a-In-Ga-Zn-O (In:Ga:Zn = 2:2:1) containing an H_i defect, 168-atom supercell, sample 8 | r2SCAN meta-GGA (remark: a learned potential made the glass; not checked against measurements; the RPA puts such levels lower in energy) | transition level below conduction band (+1/-1, between each charge's most stable site, counting only the hydride at -1) -0.96 eV | transition level below conduction band (+1/-1, between each charge's most stable site) -0.79 eV
solution equilibrium C6H8O7 ⇄ C6H7O7⁻ + H⁺ (solvent: water), ligand, in any protonation state: citrate | DLPNO-CCSD(T)/CBS//B3LYP-D4 plus ωB97M-V/SMD solvation with no outer waters and a literature proton hydration energy (remark: the same calculation in ωB97M-V/SMD missed its lab check; the method's mean absolute error on like measurements is 3.2 log units) | pKa at 25 °C 5.4
ZrO2 (polar orthorhombic, No. 29) doped with Lu and Nb on 3.12% and 3.12% of the cation sites respectively, at zero stress, single quasirandom Zr30LuNbO64 supercell without domain walls, tensor axes: 1 long axis, 3 along P (P = 0 in fluorite) | r²SCAN+rVV10 (remark: not checked against measurements) | elastic constant C11 368 GPa | elastic constant C22 384 GPa | elastic constant C33 370 GPa | elastic constant C23 125 GPa | elastic constant C13 107 GPa | elastic constant C12 143 GPa
wurtzite AlN [P63mc], Cl on N's site, charge +2, no free-carrier scattering, 1e20 defects/cm³ | PBEsol (partly with r²SCAN force constants) + T-matrix and Boltzmann transport (remark: the same calculation in r2SCAN missed its lab check on dopants that give free carriers; the defect's scattering is probably a little low) | lattice thermal conductivity at 300 K (perpendicular to c) 153 W/(m K) | lattice thermal conductivity at 300 K (along c) 144 W/(m K)
reaction MoO* → Mo* + O* on Mo/N-terminated β-Mo2N(001) | r²SCAN+rVV10//rev-vdW-DF2 (remark: this method puts whole depositions too far uphill) | reaction energy (each species adsorbed separately) 0.90 eV
a-SiO2 surface, OH coverage 4.1 nm⁻², reaction O-H* + (O)2BCl* → (O)3B* + HCl (later ligand exchange; following O-H* + BCl3 → O-BCl2* + HCl and then O-H* + O-BCl2* → (O)2BCl* + HCl; the grafted B is bonded to two O of the surface), 1.45 nm² surface cell | ωB97M-V//r²SCAN+rVV10 (remark: r2SCAN+rVV10 missed its lab check on barriers; may be largely strain; one patch of a glass that a learned potential made) | activation barrier (from the start of the path) 1.96 eV | reverse barrier (from the adsorbed products) 0.66 eV
RuSi [Pm-3m], randomly placed Ru vacancies, 6.1 per 100 lattice sites, or 12% of the Ru sites | DFT (PBEsol) | density 8.02 g/cm³ | volume change from the perfect crystal with as many sites (uncertain by 0.5 points or more) -2.3 %
tantalum nitride (TaN) [P-6m2], WC structure, strained along the (11-20) normal, in-plane lattice vectors fixed | r2SCAN meta-GGA | distance between the Ta-N neighbours that the load stretches most (at 15% tensile strain) 2.381 Å | distance between the Ta-N neighbours that the load stretches most (at 18% tensile strain) 2.416 Å | distance between the Ta-N neighbours that the load stretches most (at 21% tensile strain) 2.451 Å | distance between the Ta-N neighbours that the load stretches most (at 24% tensile strain) 2.488 Å | distance between the Ta-N neighbours that the load stretches most (at 27% tensile strain) 2.526 Å | distance between the Ta-N neighbours that the load stretches most (at 30% tensile strain) 2.564 Å
non-crystalline In–Ga–Zn oxide with [In]:[Ga]:[Zn] = 5:1:6, In atom (neighbours O at 2.01, 2.08, 2.19, 2.22 and 2.40 Å; nearest metal In at 3.11 Å; 6.75 Å from the defect) at an O vacancy (charge +1; the missing O was bonded to 2 In and 2 Zn; nearest metals In at 1.7 Å, In at 2.1 Å, Zn at 2.4 Å, Zn at 2.7 Å and Zn at 2.9 Å) | HSE06 on r²SCAN geometries (remark: not checked against measurements; a learned potential made the glass; it may ionize in a larger cell; this method's Ga and In couplings were 30 to 70% too small in two measured radicals; the isotropic part lacks core polarization; this form is never the stable one in HSE06) | isotropic ¹¹⁵In hyperfine coupling 31.9 MHz | principal ¹¹⁵In hyperfine value (smallest in size) 31.4 MHz | principal ¹¹⁵In hyperfine value (middle in size) 31.6 MHz | principal ¹¹⁵In hyperfine value (largest in size) 32.6 MHz
germanium (Ge), Ta substitutional (Ta(Ge)), N↑ − N↓ equivalent to 1 μB at q = 0 and 2 μB at q = -1 | HISS | mass-weighted displacement ΔQ between the charge states (0/-1) 0.98 amu^½ Å | largest displacement of an atom between the charge states (0/-1) 0.03 Å
Zn-Ti co-doped wurtzite AlN with 16.7% Zn and 16.7% Ti on the cation sites, relaxed lattice parameters and positions (zero stress), one Al32Zn8Ti8N48 SQS, no configurational averaging | DFT-LDA (remark: not checked against measurements) | lattice constant a 3.142 Å | lattice constant c 4.985 Å
an adlayer of CHC on Mo/Si-terminated tetragonal MoSi2(110), 1.25 nm² cell | rev-vdW-DF2 (remark: not checked against measurements; at best metastable in rev-vdW-DF2; lies above a mixture of thinner and denser layers in rev-vdW-DF2) | mean formation energy per adsorbate (7.2 per nm², against CH4(g) and H2(g)) 3.63 eV
gaseous PtBr4⁺, quartet, cation of: platinum tetrabromide | r²SCAN-D4//ωB97X-D3(BJ) (remark: a ground state's spin is unsure) | electronic energy of the doublet relative to the quartet 0.65 eV
atomic P on the Al-terminated γ-TiAl(110) surface, indices of the four-atom cell, 1.5 P atoms/nm², most stable site | rev-vdW-DF2 | height of P above the clean surface's top atoms 0.88 Å | distance from P to the nearest Al 2.35 Å | distance from P to the nearest Ti 2.58 Å | Bader charge of P -1.69 e
non-crystalline In–Ga–Zn oxide with [In]:[Ga]:[Zn] = 3:1:2, O atom (bonded to 2 In and 1 Zn; to 2 In, 1 Ga and 1 Zn without the defect; 2.02 Å from the defect) at an O vacancy (charge +2; the missing O was bonded to 3 In and 1 Zn; nearest metals Zn at 1.9 Å, In at 2.3 Å, In at 2.4 Å, In at 2.6 Å and In at 3.4 Å) | LAK on r²SCAN geometries (remark: such values missed their lab check; a learned potential made the glass; includes a lasting rearrangement of the glass; the sign means little, as η is near 1) | quadrupole coupling C_Q of ¹⁷O -3.60 MHz
tantalum (Ta) [Im-3m], Sb replacing Ta at the coherent twin interface with (112) twin plane, after a lateral shift from the ideal structure | r2SCAN meta-GGA (remark: not checked against measurements; the reference site may not be converged) | segregation energy (on the site nearest the fault plane, negative if bound) -0.100 eV